With PBEsol ΔSCF on r2SCAN geometries, we obtain for an O vacancy paired with an interstitial H atom (V(O)–H(i)) in tetragonal rutile SnO2 (charge +1, atom: Sn with 5 O at 2.03 to 2.06 Å and 1 H at 2.12 Å, 2.1 Å from the defect) (remark: such values missed their lab check, which had only other elements; the H fills the vacancy) a Sn 3d core-electron binding energy shift (ΔCEBE) relative to the pristine lattice of 0.55 eV.